Li3YAs2 (P-3m1) by WC → formation energy -1.0 eV/atom
AlIn3P3As (R3m) by PET-OMAD-S (machine-learned potential) → formation energy -0.3 eV/atom